SrHfZr₂N₄ [R3m], neutral hafnium-site vacancy (V_Hf), 32-atom cell
functional: hybrid DFT (HSE06)
electronic DOS in a window of about ±0.4 eV centered on the Fermi energy: 0.146 states/eV per atom

mitrofanovite Pt₃Te₄
functional: WC
electronic DOS in a window of about ±0.4 eV centered on the Fermi energy: 0.345 states/eV per atom

Ti₇CN₆ [C2/m], neutral titanium-site vacancy (V_Ti) (site 4 of 4), 42-atom cell
functional: r2SCAN+rVV10
electronic DOS in a window of about ±0.4 eV centered on the Fermi energy: 0.326 states/eV per atom

Zr₂Ta₂AlC₃ [P3m1], neutral antisite tantalum on the zirconium sublattice (Ta_Zr) (site 2 of 4), 48-atom cell
functional: OFR2
electronic DOS in a window of about ±0.4 eV centered on the Fermi energy: 0.319 states/eV per atom

Zr6BiSb [Pm-3]
functional: DFT (PBEsol)
electronic DOS in a window of about ±0.4 eV centered on the Fermi energy: 1.318 states/eV per atom

NbPd₆Zn [P4/mmm], neutral palladium-site vacancy (V_Pd) (next to 2 Nb, 8 Pd and 2 Zn), 32-atom cell
functional: hybrid DFT (HSE06)
electronic DOS in a window of about ±0.4 eV centered on the Fermi energy: 0.246 states/eV per atom

VWN₂ [P3m1], neutral tungsten-site vacancy (v_W) (site 1 of 3), 48-atom cell
functional: r2SCAN+D3(BJ)
electronic DOS in a window of about ±0.4 eV centered on the Fermi energy: 0.369 states/eV per atom

Pd₂MnTe₄ [I4₁/amd], arsenic incorporated on the tellurium sublattice (As_Te), 1 in 16
functional: BEEF-vdW
electronic DOS in a window of about ±0.4 eV centered on the Fermi energy: 0.645 states/eV per atom
spin polarisation in the vicinity of the Fermi level: -12.79 %
total magnetization of the cell: 10.26 μB
maximum spin magnetic moment on a single atom: 3.158 μB

TiCu₂Al₃ [Pm], neutral antisite titanium on the aluminum sublattice (Ti_Al) (site 1 of 3), 24-atom cell
functional: DFT-LDA
electronic DOS in a window of about ±0.4 eV centered on the Fermi energy: 0.497 states/eV per atom

Zr₃V₃C [Fd3̄m]
functional: BEEF-vdW
electronic DOS in a window of about ±0.4 eV centered on the Fermi energy: 1.299 states/eV per atom

ZrTi₂N₃ [I4/mmm], neutral titanium-site vacancy (V_Ti), 30-atom cell
functional: vdW-DF2
electronic DOS in a window of about ±0.4 eV centered on the Fermi energy: 0.311 states/eV per atom

Zr₄NiGe [I422], neutral carbon interstitial (Cᵢ), 24-atom cell
functional: hybrid DFT (HSE06)
electronic DOS in a window of about ±0.4 eV centered on the Fermi energy: 0.743 states/eV per atom